Ag5Al (Cmmm), (010) surface, 6.0 Å film / DFT-LDA (remark: doubtful) / workfunction 4.76 eV
CuAuNi$_{2}$ (P4mm), (110) slab, t$_{film}$ = 3.8 Å / HSEsol (remark: doubtful) / workfunction 4.84 eV
Y5Ag (P4/mmm), (101) surface, 13.6 Å film / HISS / workfunction 3.04 eV
Hf4NiGe4 (C2/m), (110) surface, 3.5 Å film / HSE06 hybrid DFT / workfunction 4.48 eV
Zn$_{4}$Cu$_{4}$Ca (I4/m), (101) slab, t$_{film}$ = 11.4 Å / DFT (PBEsol) / workfunction 4.24 eV
Mg2PdGa3 (P63/mmc), (10-10) surface, 4.5 Å film / r²SCAN+D3(BJ) (remark: doubtful) / workfunction 3.92 eV
Bi$_{2}$Hg (P$\bar{3}$m1), (10$\bar{1}$0) slab, t$_{film}$ = 7.8 Å / r²SCAN+D4 (remark: doubtful) / workfunction 4.17 eV
TaRhAl2 (P4/mmm), (110) surface, 8.3 Å film / HSEsol / workfunction 4.41 eV
PdNb, (100) slab, ~9 Å thick, indexed on the ordered crystal's axes / r2SCAN meta-GGA / workfunction 4.43 eV
OsNaOCl$_{4}$ (C2/m), two-dimensional crystal, 1 monolayer / v2-sregTM / workfunction 7.03 eV
CuRh$_{3}$Ti$_{2}$, (10$\bar{1}$0) slab, approximately 7 Å thick, {211} in cubic notation, with gold replacing the outermost copper / DFT (PBEsol) / workfunction 4.37 eV
MgGa12 (Im-3), (001) surface, 3.9 Å film / DFT (PBEsol) / workfunction 4.25 eV
InTeS$_{2}$ (R$\bar{3}$m), (11$\bar{2}$0) slab, t$_{film}$ = 3.8 Å / DFT-LDA (remark: doubtful) / workfunction 5.31 eV
Zr$_{8}$NO$_{2}$, (10$\bar{1}$0) slab, approximately 12 Å thick, indexed in the ordered unit cell, with Se on the outermost O sites / HSEsol / workfunction 3.41 eV
ZrAsS (Immm), (100) slab, t$_{film}$ = 8.9 Å / MS0 / workfunction 4.08 eV
YLaBC$_{2}$ (I4mm), (100) slab, t$_{film}$ = 11.2 Å / BEEF-vdW (remark: doubtful: the cells may differ in a second way, such as a distortion that only some of them made, so their differences needn't come from the stated change) / workfunction 3.77 eV